First-principles data

With r2SCAN, we obtain for rhombohedral NaLiPb2Te3 (R3m) an energy above competing phases of 46 meV/atom.

Calculations on Rh3InPb2 (P-6m2) with r2SCAN+rVV10 yield an energy above competing phases of 34 meV/atom and a states at Fermi level of 0.48 per eV per atom.

Calculations on orthorhombic NaScTi2O6 (Pmn21) with HSE06 yield an energy above competing phases of 35 meV/atom.

With r2SCAN, we obtain for tetragonal CoS (P4/nmm) an energy above competing phases of 146 meV/atom.

With r2SCAN+rVV10, we obtain for tetragonal NaTlBi2 (P4/mmm) an energy above competing phases of 13 meV/atom and a states at Fermi level of 0.39 per eV per atom.

With r2SCAN, we obtain for NbC (P63/mmc) an energy above competing phases of 113 meV/atom and a states at Fermi level of 0.38 per eV per atom.

Calculations on orthorhombic LiPt2Cu (Pmm2) with r2SCAN yield an energy above competing phases of 32 meV/atom and a states at Fermi level of 0.34 per eV per atom.

With r2SCAN+rVV10, we obtain for orthorhombic GaBF4 (Pbcn) an energy above competing phases of 29 meV/atom.

Calculations on triclinic Mg2NbN3 (P-1) with r2SCAN yield an energy above competing phases of 16 meV/atom.

With r2SCAN, we obtain for Na11Te4F3 (I-4m2) an energy above competing phases of 30 meV/atom.

Calculations on monoclinic KBr2Cl (C2/m) with r2SCAN+rVV10 yield an energy above competing phases of 27 meV/atom.

Calculations on rhombohedral MgInCl3 (R3m) with r2SCAN yield an energy above competing phases of 26 meV/atom.